First-principles data

Task: estimate the ωB97X-D3(BJ) result for the reactant complex of the gas-phase protolysis Cu(iPr-amd) + CH3CH(CH3)OH → Cu(CH3CH(CH3)O) + HiPr-amd (singlet; HiPr-amd: N,N'-diisopropylacetamidine, iPr-amd: N,N'-diisopropylacetamidinate).
Answer: Cu–N separation for the bond that undergoes scission in the reaction 1.90 Å, Cu-N MBO (bond broken on reaction) 0.69, H–O separation for the bond that undergoes scission in the reaction 1.06 Å, H-O MBO (bond broken on reaction) 0.74, Cu-O bond distance (bond that forms during the reaction) 1.99 Å and Cu-O MBO (bond formed on reaction) 0.43

Task: estimate the transition-state theory on RPBE with r²SCAN+rVV10's prefactor result for an individual Hf adatom at the Ag(111) B-step with triangular microfacets (remark: the same calculation in r2SCAN+rVV10 missed its lab check on barriers; the adatom is metastable, as it's lower once it enters or rearranges the surface; only a scale, as the barrier is under 3 kT).
Answer: intralayer hop rate per path on the terrace, 25 °C 3.2e+11 s⁻¹, intralayer hop rate per path on the terrace, 100 °C 4.3e+11 s⁻¹, intralayer hop rate per path on the terrace, 250 °C 6e+11 s⁻¹ and intralayer hop rate per path on the terrace, 400 °C 7.3e+11 s⁻¹

Q: What does HSE06 ΔSCF on r²SCAN+rVV10 geometries give for an N atom (in C8H25N4Sn; bonded to 2 C and Sn, and to Hf of the surface) of reacted Sn(NMe2)4 (turned into C8H25N4Sn (with H from the slab, on Hf and O)) on hydroxylated ($\bar{1}$11) facet of m-HfO$_2$ bearing 2.3 terminal and 2.3 bridging OH groups plus 2.3 adsorbed H$_2$O per nm² (surface concentration Γ = 0.76 nm⁻²) (remark: its lab check passed, but had no case like this; other products may be lower)?
A: The binding energy E$_b$ of the nitrogen 1s level with respect to the vacuum level of the surface without adsorbates (calibrated to one measured line) is 403.04 eV.

Q: What does rev-vdW-DF2 give for the band of the symmetric Cu-O stretch of O bonded to two Cu and Mo (one mode per cell) at the reacting site after the step MoO2Cl2 → MoO2Cl* + Cl* on bare Cu(110) surface (slab model with a cell area of 1.1 nm²) (remark: not checked against measurements; the product may have lower forms)?
A: The infrared intensity per cell for polarization perpendicular to the surface is 1.4 km/mol.